Simulation summary

GeO2 (germanium(IV) oxide) (space group C2221), +1% (001) biaxial strain / PBEsol / CBM effective mass 0.49 m_e
In2ScYN4 (space group R-3m), R-3m atomic arrangement with 33% mixed pairs / LDA / CBM effective mass 0.36 m_e
Ta2SrBa3O9 (space group P63/mmc), -2.4% (10-10) biaxial strain / optB88-vdW / CBM effective mass 1.14 m_e
Ta2O5 (space group Cmmm) / PBE (remark: doubtful) / CBM effective mass 0.40 m_e
Tl2Na2OBr2 (space group I4/mmm) / LDA / CBM effective mass 0.61 m_e
YLa3O6 (space group Cm) / r²SCAN+rVV10 / CBM effective mass 1.23 m_e
PtTiS4 (space group P2/m) / r2SCAN (remark: doubtful) / CBM effective mass 0.44 m_e
Y3Ga2AlN6 (space group Cm) / PBEsol / CBM effective mass 0.25 m_e